Computed values

NiSb deposited on 6H-SiC(0001)
functional: r²SCAN
specific interfacial energy: 1.53 J m⁻²

F-43m ZnSe(110) on P-4m2 Ga2AsP(100) [zincblende (110)]
functional: r2SCAN+rVV10
work of separation (WoS): 1.54 J m⁻²
d_min across the interface: 2.32 Å
interfacial dipole step Δ_dip: -0.06 eV

amorphous SiZrO4 on GaN
functional: dielectric-dependent PBE0
remark: a learned potential made the glass
computed band gap of the dielectric: 7.308 eV

substitutional As impurity (Ge or Si site) at the SiO2/Si0.75Ge0.25(001) interface, 1.66×10¹⁴ atoms/cm²
functional: r²SCAN
remark: a nearly equal site gives another shift; includes band bending; an idealized interface; this method failed its lab check
upward shift of the SiO2 band edges relative to those of Si0.75Ge0.25 caused by the dopant: -0.84 eV

Ga(010) bonded to diamond-type C(001)
functional: r2SCAN+rVV10 with HSE06 band edges
n-SBH: 4.45 eV

Sb(01-15) (R-3m)/Zn2V2O7(110) (C2/m) contact
functional: r2SCAN+rVV10 with HSE06 band edges
remark: this method failed a lab check: a barrier's change between two metals on one substrate
n-SBH: 0.39 eV
p-SBH: 3.06 eV

Tl(0001) bonded to corundum-type Al2O3(0001)
functional: r2SCAN+rVV10
remark: this method failed a lab check: a work of adhesion's change between two substrates
work of separation (WoS): 0.62 J m⁻²
adhesion energy W_ad (capped at twice the metal's surface energy): 0.62 J m⁻²
contact angle: 71 °

Pt3Sn(111) bonded to rutile-type TiO2(101)
functional: r2SCAN+rVV10
remark: this method failed a lab check: a work of adhesion's change between two substrates
work of separation (WoS): 0.87 J m⁻²
adhesion energy W_ad (capped at twice the metal's surface energy): 0.87 J m⁻²
contact angle: 119 °

InN(10-10) (P6_3mc) on an AlN(10-10) (P6_3mc) substrate
functional: r2SCAN+rVV10
remark: this method missed its lab check
valence band offset (InN relative to AlN): 1.02 eV
conduction band offset (InN relative to AlN): -3.83 eV
observed: the interface of AlN with InN: valence band offset = 1.71 eV (in size, (0001) face); the interface of InN with AlN: conduction band offset = 2.4 eV (in size, (000-1) face, InN on AlN(000-1), photoemission)

CoSi2(110) (Fm-3m)/PrMg2(110) (Fd-3m) stack
functional: r2SCAN+rVV10
work of interfacial separation: 2.73 J m⁻²
minimum atom–atom distance between film and substrate: 2.49 Å
contact potential difference Φ(CoSi2) − Φ(PrMg2): 1.38 eV

Fm-3m CeO2(110) on Cmce P(010)
functional: r2SCAN+rVV10 with HSE06 band edges
valence band offset (CeO2 relative to P): -1.71 eV
conduction band offset (CeO2 relative to P): 1.37 eV

HfZrO4(110) (P-1) [baddeleyite (110)]/LiTaO3(11-20) (R3c) stack
functional: r2SCAN+rVV10
work of interfacial separation: 2.30 J m⁻²
minimum atom–atom distance between film and substrate: 1.94 Å
interface dipole (ID): -1.08 eV